Simulation summary

formula	space group	functional	theoretical band gap [eV]
RbAuSe₂	C2/c	HSEsol	1.67
Sc₂CCl₂	R3̄m	HSE06	1.67
SiPN₃	C2/m	DD-r²SCANH	3.78
Th₃Pt₃Bi₄	I4̄3d	r²SCAN	0.77
LiIrF₆	R3̄	PBE	0.00
BeThF₆	I4̄	r²SCAN	7.11
LuGaO₃	P6₃/mmc	HSE06	4.22
Rb₂PtTe₂	Immm	r²SCAN	1.15
KLi₆AsS₂	R3̄m	HSE06	2.64
K₂COS₂·2H₂O	P1	HSE06	3.86
HgBrCl	Pnma	HSE06	3.49
BeAlF₅	P4/n	HSE06	10.80
NaPH₂	Fddd	r²SCAN	2.92
GaBrCl₂	C2/m	HSE06	4.83
ZnB₂C₂	Pnnm	HSE06	1.40
Mn₂PtAl	I4/mmm	r²SCAN	0.00